{"compound": "Si(100)-2×1:H, with a single H on every dimer atom", "system": "reaction Si-H* + Ru(dmbd)(CO)3 → Si-Ru(CO)3(dmbd·H)* (Ru(dmbd)(CO)3 = tricarbonyl(2,3-dimethylbutadiene)ruthenium), 1.18 nm² supercell", "method": "r2SCAN+rVV10", "H–C bond length of the newly formed bond in the product [Å]": 1.14, "Ru–Si bond length of the newly formed bond in the product [Å]": 2.53}